Calculated properties

| Formula | Space group | Case | Method | Result |
|---|---|---|---|---|
| ordered K0.5Rb1.5PtH2 | P-4m2 | -0.8% uniaxial strain along [100] | GGA-PBEsol | lowest optical phonon frequency at Γ (imaginary shown as negative) 30.39 cm-1; mean high-frequency relative permittivity 3.486; static refractive index n(0) averaged over directions 1.867 |
| Cu3TaS2Te2 | Cmm2 | at 4 GPa | GGA-PBEsol | lowest optical phonon frequency at Γ (imaginary shown as negative) 64.04 cm-1; mean high-frequency relative permittivity 9.510; static refractive index n(0) averaged over directions 3.084 |
| InBiO4 | P2/c | - | r²SCAN | lowest optical phonon frequency at Γ (imaginary shown as negative) 105.5 cm-1; isotropic average of the lattice thermal conductivity tensor at room temperature 11.94 W/(m K); directionally averaged lattice thermal conductivity at room temperature without isotope scattering 11.95 W/(m K) |
| V5Ru | Cmmm | +0.75% biaxial strain in the (100) plane | GGA-PBEsol | lowest optical phonon frequency at Γ (imaginary shown as negative) 211.9 cm-1 |
| ordered CsSrP0.5As0.5 | P4mm | - | r²SCAN | lowest optical phonon frequency at Γ (imaginary shown as negative) 31.71 cm-1; isotropic average of the lattice thermal conductivity tensor at room temperature 1.030 W/(m K); in-plane (⊥ c) lattice thermal conductivity at room temperature 1.225 W/(m K); c-axis component of the lattice thermal conductivity tensor at room temperature 0.641 W/(m K); directionally averaged lattice thermal conductivity at room temperature without isotope scattering 1.032 W/(m K) |
| LaHg3Al | I4mm | on the lattice of LaZn3Al | MACE-MPA-0 (machine-learned potential) | lowest optical phonon frequency at Γ (imaginary shown as negative) 34.98 cm-1 |
| EuCa2Zn2 | Cmmm | - | GGA-PBEsol | lowest optical phonon frequency at Γ (imaginary shown as negative) 64.32 cm-1 |
| LuScB2O6 | R-3 | +1% uniaxial strain along [0001], other dimensions held | GGA-PBEsol | lowest optical phonon frequency at Γ (imaginary shown as negative) 123.1 cm-1 |